First-principles data

Within LDA, a freestanding sheet of WReSe₃S (remark: doubtful: it includes the strain energy of another functional's geometry) is found to have an alloy formation energy referenced to the corresponding WReS₄ and WReSe₄ sheets of 8.794 meV/atom.